Simulation summary

SrMg3Hg in P4/nmm by DFT-r2SCAN -> formation energy -0.28 eV/atom
tetragonal Ba2MgF6 in I4/mmm by DFT-r2SCAN -> formation energy -4.07 eV/atom
cubic Cs2ScGaBr6 in Fm-3m by r2SCAN+rVV10 -> formation energy -1.76 eV/atom
Cs2Pb2ClF5 in P4mm by DFT-r2SCAN -> formation energy -2.55 eV/atom